{"formula": "AgInZrTe3 (silver indium zirconium telluride)", "sg": "No. 11", "xc": "r2SCAN+rVV10", "minimum Ag–Te interatomic distance [Å]": 2.76, "minimum Zr–Te interatomic distance [Å]": 2.85, "minimum In–Te interatomic distance [Å]": 3.31}
{"formula": "intermetallic TiMoZn6", "sg": "No. 123", "xc": "DFT (r2SCAN)", "minimum Mo–Zn interatomic distance [Å]": 2.71, "minimum Ti–Zn interatomic distance [Å]": 2.71, "smallest zinc–zinc separation d_min [Å]": 2.71}
{"formula": "LiSiB6", "sg": "No. 64", "xc": "DFT (r2SCAN)", "smallest boron–boron separation d_min [Å]": 1.76, "minimum Si–B interatomic distance [Å]": 2.02, "minimum Li–B interatomic distance [Å]": 2.29}
{"formula": "LiSrSeBr", "sg": "No. 166", "xc": "r2SCAN+rVV10", "minimum Li–Se interatomic distance [Å]": 2.56, "minimum Sr–Br interatomic distance [Å]": 3.02}
{"formula": "intermetallic MnCo3Pt4", "sg": "No. 51", "xc": "DFT (r2SCAN)", "minimum Co–Pt interatomic distance [Å]": 2.61, "smallest platinum–platinum separation d_min [Å]": 2.66, "minimum Mn–Pt interatomic distance [Å]": 2.67}
{"formula": "Cs4Fe2S5", "sg": "P-1", "xc": "r2SCAN+rVV10", "minimum Fe–S interatomic distance [Å]": 2.22, "minimum Cs–S interatomic distance [Å]": 3.31}
{"formula": "Ca3Co2H12 (calcium cobalt hydride)", "sg": "No. 164", "xc": "DFT (r2SCAN)", "minimum Co–H interatomic distance [Å]": 1.52, "minimum Ca–H interatomic distance [Å]": 2.34}
{"formula": "HfTiN2Br2", "sg": "No. 25", "xc": "r2SCAN+rVV10", "minimum Ti–N interatomic distance [Å]": 2.02, "minimum Hf–N interatomic distance [Å]": 2.08, "minimum Ti–Br interatomic distance [Å]": 2.62, "minimum Hf–Br interatomic distance [Å]": 2.71}
{"formula": "VNi6Ge (vanadium nickel germanide)", "sg": "No. 123", "xc": "DFT (r2SCAN)", "smallest nickel–nickel separation d_min [Å]": 2.47, "minimum V–Ni interatomic distance [Å]": 2.47, "minimum Ni–Ge interatomic distance [Å]": 2.49}
{"formula": "LiLa3B2O8", "sg": "No. 164", "xc": "DFT (r2SCAN)", "minimum B–O interatomic distance [Å]": 1.45, "minimum Li–O interatomic distance [Å]": 2.07, "minimum La–O interatomic distance [Å]": 2.25}
{"formula": "BaAu2Ge2", "sg": "I4/mmm", "xc": "DFT (r2SCAN)", "smallest germanium–germanium separation d_min [Å]": 2.63, "minimum Au–Ge interatomic distance [Å]": 2.67, "minimum Ba–Au interatomic distance [Å]": 3.51}
{"formula": "RbKNa2Br4 (rubidium potassium sodium bromide)", "sg": "No. 10", "xc": "r2SCAN+rVV10", "minimum Na–Br interatomic distance [Å]": 2.99, "minimum K–Br interatomic distance [Å]": 3.27, "minimum Rb–Br interatomic distance [Å]": 3.32}